DFT results

CH₃CH(CH₃)OH adsorbed on the Mo(110) surface precovered with 8.0 × 10^14 Cl atoms/cm², supercell area of 1.12 nm²
functional: rev-vdW-DF2
remark: the layer rearranges into a higher form than its reference, and a lower one may exist
smallest bond length between O of the adsorbate and Mo of the surface: 2.22 Å
maximum C-C bond length within the adsorbate: 1.52 Å
d(C–O) in the adsorbate: 1.48 Å